Computed values

## isolated Mg adatom at the B-type step (triangular microfacet) on Ir(111)
transition-state theory on r2SCAN+rVV10 results
remark: this method missed its lab check on barriers; the program warned about an electronic state
jump rate per path parallel to the step at its foot, 25 °C: 5.9e+07 s⁻¹
jump rate per path parallel to the step at its foot, 100 °C: 5e+08 s⁻¹
jump rate per path parallel to the step at its foot, 250 °C: 5.8e+09 s⁻¹
jump rate per path parallel to the step at its foot, 400 °C: 2.2e+10 s⁻¹

## single Sn adatom at a densely packed step edge of Ni(100)
transition-state theory on RPBE results
remark: the same calculation in r2SCAN+rVV10 missed its lab check on barriers
jump rate per path parallel to the step at its foot, 25 °C: 5.1e+07 s⁻¹
jump rate per path parallel to the step at its foot, 100 °C: 4.3e+08 s⁻¹
jump rate per path parallel to the step at its foot, 250 °C: 4.8e+09 s⁻¹
jump rate per path parallel to the step at its foot, 400 °C: 1.9e+10 s⁻¹

## isolated Cr adatom at the B-type step (triangular microfacet) on Cu(111)
transition-state theory on PBEsol with r2SCAN+rVV10's prefactor results
remark: the same calculation in r2SCAN+rVV10 missed its lab check on barriers
jump rate per path parallel to the step at its foot, 25 °C: 3.4e+08 s⁻¹
jump rate per path parallel to the step at its foot, 100 °C: 2e+09 s⁻¹
jump rate per path parallel to the step at its foot, 250 °C: 1.4e+10 s⁻¹
jump rate per path parallel to the step at its foot, 400 °C: 4.4e+10 s⁻¹

## single Au adatom at a close-packed step of fcc Co(100)
transition-state theory on RPBE results
remark: the same calculation in r2SCAN+rVV10 missed its lab check on barriers
jump rate per path parallel to the step at its foot, 25 °C: 3.1e+09 s⁻¹
jump rate per path parallel to the step at its foot, 100 °C: 1.1e+10 s⁻¹
jump rate per path parallel to the step at its foot, 250 °C: 4.6e+10 s⁻¹

## lone Al adatom at a square-microfaceted A step on Ag(111)
transition-state theory on r2SCAN+rVV10 results
remark: this method missed its lab check on barriers; the adatom is metastable, as it's lower once it enters or rearranges the surface
jump rate per path parallel to the step at its foot, 25 °C: 720000 s⁻¹
jump rate per path parallel to the step at its foot, 100 °C: 1.8e+07 s⁻¹
jump rate per path parallel to the step at its foot, 250 °C: 6.7e+08 s⁻¹
jump rate per path parallel to the step at its foot, 400 °C: 5.1e+09 s⁻¹

## isolated Mg adatom at the B-type step (triangular microfacet) on Ru(0001)
transition-state theory on RPBE with PBEsol's prefactor results
remark: the same calculation in r2SCAN+rVV10 missed its lab check on barriers
jump rate per path parallel to the step at its foot, 25 °C: 1.1e+08 s⁻¹
jump rate per path parallel to the step at its foot, 100 °C: 8.5e+08 s⁻¹
jump rate per path parallel to the step at its foot, 250 °C: 8.7e+09 s⁻¹
jump rate per path parallel to the step at its foot, 400 °C: 3.1e+10 s⁻¹

## isolated Zr adatom at the B-type step (triangular microfacet) on Hf(0001)
transition-state theory on r2SCAN+rVV10 with PBEsol's prefactor results
remark: this method missed its lab check on barriers; the slab's magnetism may be an artefact
jump rate per path parallel to the step at its foot, 25 °C: 4.5e+10 s⁻¹

## single W adatom at a densely packed step edge of Ta(110)
transition-state theory on r2SCAN+rVV10 with PBEsol's prefactor results
remark: this method missed its lab check on barriers; the slab's magnetism may be an artefact
jump rate per path parallel to the step at its foot, 25 °C: 3.3 s⁻¹
jump rate per path parallel to the step at its foot, 100 °C: 750 s⁻¹
jump rate per path parallel to the step at its foot, 250 °C: 360000 s⁻¹
jump rate per path parallel to the step at its foot, 400 °C: 1.1e+07 s⁻¹